Calculated properties

crystal, symmetry, case, method, remark, electron band mass [m0]
monoclinic ordered NaAl0.5In0.5Si2O6, "C2, #5", -1.2% biaxial strain in the (001) plane, PBE, -, 0.44
rhombohedral Ba3Mn2O8, "R-3m, #166", +0.5% uniaxial strain along [0001], PBEsol, -, 1.64
orthorhombic BaPbZr2O6, "Amm2, #38", at 9 GPa, SCAN, doubtful, 0.94
rhombohedral InAlO3, "R3c, #161", -, r2SCAN, -, 0.31
monoclinic LaCuSTe, "P21/c, #14", -0.75% biaxial strain in the (010) plane, r2SCAN, -, 0.38
lithium formate monohydrate (LiCH3O3), -, -1.5% biaxial strain in the (001) plane, r2SCAN+rVV10, -, 2.60
Cd4Se2STe, Pmm2, +1.5% uniaxial strain along [100], PBE, -, 0.06
monoclinic SbSeS, "C2/m, #12", -, r2SCAN, -, 0.26